Computed values

RaAu (Cmcm, orthorhombic)
functional: r2SCAN meta-GGA
theoretical density: 9.65 g cm⁻³
cohesive energy per atom: 3.15 eV/atom
DOS at EF: 0.616 per eV per atom